DFT results

Crystal, Space group, Case, Method, "Near-Fermi-level density of states (DOS, window half-width ≈ 0.4 eV) [states/eV per atom]"
cubic ordered W0.375Mo0.625, Im-3m, "neutral C_i defect, simulation box of 32 atoms", DFT-PBEsol, 0.615